DFT results

crystal, symmetry, method, relative total energy (Im3̄ phase taken as zero) [meV atom⁻¹]
hexagonal WO₃, P6/mmm, WC, -2.45